| formula | space group | case | functional | remark | result |
|---|---|---|---|---|---|
| FeSi-type RuSi | P213 | (001) surface, 7.1 Å film | r²SCAN | - | work function φ 4.65 eV |
| defect pyrochlore AgSbO$_3$ | - | Ge$_{\mathrm{Sb}}$, 1 in every 8 substituted | PBEsol | - | ΔE$_{sub}$ 0.55 eV |
| (100) MoSi2-type Cr$_2$Al surface | - | film thickness 4.4 Å | PBEsol | doubtful | average nearest-neighbor distance 2.339 Å; separation of the film's two opposite outermost atomic planes 3.606 Å; minimum nearest-neighbour distance 2.218 Å |
| Ge$_2$PBr | Pmn2$_1$, No. 31 | atomically thin sheet, 1 layer thick | rev-vdW-DF2 | - | E$_{vac}$ − E$_{CBM}$ 4.46 eV |